Computed values

r2SCAN+rVV10 run on P6322 Ni3N(0001) on P63/mmc BN(0001) finished: shortest interfacial contact distance = 3.06 Å, potential step due to the interface dipole = 1.07 eV
r2SCAN+rVV10 run on P-6m2 MoP(0001) on P4/ncc Sr3SiO5(110) finished: shortest interfacial contact distance = 1.57 Å, potential step due to the interface dipole = 4.04 eV
r2SCAN+rVV10 run on Fm-3m TiN(100) on F-43m CdSe(100) finished: shortest interfacial contact distance = 2.36 Å, potential step due to the interface dipole = -1.22 eV
r2SCAN+rVV10 run on CoSi (100) (P2_13) grown on Sr3Ti2O7 (001) (I4/mmm) finished: shortest interfacial contact distance = 1.68 Å, potential step due to the interface dipole = 2.67 eV
r2SCAN+rVV10 run on Mo2C (111) (Pbcn) grown on SiO2 (001) (I-42d) finished: shortest interfacial contact distance = 1.91 Å, potential step due to the interface dipole = -4.82 eV
r2SCAN+rVV10 run on Pnma ZrPtGe(001) on F-43m CdTe(100) finished: shortest interfacial contact distance = 2.59 Å, potential step due to the interface dipole = -1.16 eV
r2SCAN+rVV10 run on NiSi2 (111) (Fm-3m) grown on WSe2 (0001) (P6_3/mmc) finished: shortest interfacial contact distance = 3.29 Å, potential step due to the interface dipole = 0.228 eV
r2SCAN+rVV10 run on I4/mmm Ba3In2O6(001) on Fd-3m Si(100) finished: shortest interfacial contact distance = 1.65 Å, potential step due to the interface dipole = -1.50 eV
r2SCAN+rVV10 run on TiSi2 (001) (Fddd) grown on Ta2O5 (100) (C2/c) finished: shortest interfacial contact distance = 1.79 Å, potential step due to the interface dipole = -1.25 eV
r2SCAN+rVV10 run on ScPt3 (110) (Pm-3m) grown on KTbS2 (10-14) (R-3m) finished: shortest interfacial contact distance = 2.37 Å, potential step due to the interface dipole = 1.40 eV
r2SCAN+rVV10 run on Al (111) (Fm-3m) grown on Lu2O3 (110) (Ia-3), lattice match 4 finished: shortest interfacial contact distance = 1.82 Å, potential step due to the interface dipole = 2.16 eV
r2SCAN+rVV10 run on Pm-3m YMg(100) on P63/mmc InGaO3(0001) finished: shortest interfacial contact distance = 1.95 Å, potential step due to the interface dipole = -1.15 eV